Formula, Symmetry, Method, Remark, Result
Ni3Rb2S4, "Fmmm, orthorhombic", r²SCAN+rVV10, -, theoretical energy band gap 1.00 eV
Ni2TlS2, "I4/mmm, tetragonal", r²SCAN, -, formation energy -0.39 eV per atom
CrSrKF6, "I-4, tetragonal", r²SCAN+U, the magnetic order is undecided, "largest site-resolved magnetic moment 2.38 μB; net magnetization 0.27 T; lowest energy among non-FM spin configurations, referenced to FM 0.0 meV per magnetic atom"
AlScLa2O6, "Fm-3m, cubic", PBE, -, average volume per atom 12.2 Å³ per atom
ordered Cd0.1Zn0.9, "P-6m2, hexagonal", r²SCAN, -, formation energy 0.04 eV per atom
Cu2O5S, "Fddd, orthorhombic", a study of an altermagnet's splitting in HSE06 (with r²SCAN's k-mesh correction), from a coarse k-mesh, HSE06 mean altermagnetic band splitting 0.072 eV
Co2LaB3, "I4/mmm, tetragonal", r²SCAN, -, average volume per atom 12.3 Å³ per atom
Fe2Ba3O7, "Cmce, orthorhombic", r²SCAN+U, -, theoretical density 6.24 g cm⁻³